Simulation summary

Crystal; System; Functional; Remark; Distance from the attacked Si to the leaving C [Å]; Distance from the attacked Si to the molecule's S [Å]; Distance from the molecule's S to the transferred H [Å]; Distance from the leaving C to the transferred H [Å]
CH2-bridged OSG (SiCOH) with CH2 at 25% of the bridging sites (modeled as Si32C16O48H32); reaction Si-C + H2S → Si-SH + H-C of one molecule with one Si-C bond, one bond picked for low TS energy, initial length 1.87 Å, attacked Si coordination: 2 O + 2 C, leaving C coordination: 2 H + 2 Si (109°, 110°, 111° to the bond), values for the product; r²SCAN+rVV10; the glass is a bond-switching model; 3.97; 2.14; 2.71; 1.09
H-free amorphous silicon oxycarbide with 9 at.% C (Si42C10O64 model); reaction Si-C + H2S → Si-SH + H-C of one molecule with one Si-C bond, at one 2.05 Å bond picked for a low transition state, with the attacked Si bonded to 2 O and 2 C, and the leaving C to 4 Si at angles of 100°, 101° and 113° to the bond, in the product; r²SCAN+rVV10; the glass is a bond-switching model; 3.30; 2.17; 2.62; 1.11